Calculated properties

Q: What does r2SCAN+rVV10 give for BaSr2GeO (P4/mmm)?
A: The states at the Fermi level is 0.015 per eV per atom.

Q: What does r2SCAN give for Ta2CrAl3 (R-3m)?
A: The states at the Fermi level is 0.50 per eV per atom.

Q: What does r2SCAN+rVV10 give for CaLaRh (P3m1)?
A: The states at the Fermi level is 0.31 per eV per atom.

Task: estimate the r2SCAN result for V2IrPd5 (Amm2).
Answer: states at the Fermi level 0.72 per eV per atom

Task: estimate the r2SCAN result for Sc3Zn2Al (Cmmm).
Answer: states at the Fermi level 0.79 per eV per atom

Task: estimate the r2SCAN result for ZnAu₁₄Pt (Amm2, #38).
Answer: states at the Fermi level 0.21 per eV per atom

Task: estimate the r2SCAN result for Rh3PdPt4 (I4/mmm).
Answer: states at the Fermi level 1.44 per eV per atom

Task: estimate the r2SCAN result for Ba2GaSn2 (Amm2).
Answer: states at the Fermi level 0.43 per eV per atom

Q: What does r2SCAN give for PdYAs (P6₃/mmc, #194)?
A: The states at the Fermi level is 0.26 per eV per atom.

Task: estimate the r2SCAN result for Ga₃Ir₄V (I4/mmm, #139).
Answer: states at the Fermi level 0.21 per eV per atom

Q: What does r2SCAN give for Pd₃LaGe (Cmcm, #63)?
A: The states at the Fermi level is 0.54 per eV per atom.

Task: estimate the r2SCAN result for CuPdBa₂P₂ (P-6m2, #187).
Answer: states at the Fermi level 0.22 per eV per atom

Task: estimate the r2SCAN+rVV10 result for Ba2Ag3AuBi4 (P-4m2).
Answer: states at the Fermi level 0.34 per eV per atom

Q: What does r2SCAN give for Au₄AgLa (F-43m, #216)?
A: The states at the Fermi level is 0.51 per eV per atom.

Task: estimate the r2SCAN result for Sr8Ag3Au2 (Cmmm).
Answer: states at the Fermi level 0.85 per eV per atom

Q: What does r2SCAN give for HfNiSb (P-6m2)?
A: The states at the Fermi level is 0.68 per eV per atom.

Task: estimate the r2SCAN+U result for Mn₂AsO₆ (P4₂/mnm, #136).
Answer: states at the Fermi level 0.15 per eV per atom

Task: estimate the r2SCAN result for UPTe (I4/mmm).
Answer: states at the Fermi level 0.29 per eV per atom

Task: estimate the r2SCAN result for In₂Ir₂RhY₃Ge (Amm2, #38).
Answer: states at the Fermi level 0.62 per eV per atom

Q: What does r2SCAN give for TiNi₂Ge (P6₃/mmc, #194)?
A: The states at the Fermi level is 0.80 per eV per atom.

Q: What does r2SCAN give for Au₅MgGe (P4/mmm, #123)?
A: The states at the Fermi level is 0.33 per eV per atom.

Task: estimate the r2SCAN result for NiPd3 (Pmm2).
Answer: states at the Fermi level 1.08 per eV per atom

Task: estimate the r2SCAN result for Ga₆Cu₅Ca₃ (Pmmn, #59).
Answer: states at the Fermi level 0.36 per eV per atom

Q: What does r2SCAN give for In₉Co₂La (P6/mmm, #191)?
A: The states at the Fermi level is 0.39 per eV per atom.